Computed values

Crystal & Space group & System & Theory & Calculated bandgap [eV] \\
\hline
Fe$_{2}$Pd & #164 & using the Fe$_{2}$Ni cell parameters & HSE & 0.00 \\
MgCd$_{3}$Se$_{4}$ & #115 & - & PBEsol+D3(BJ) & 0.82 \\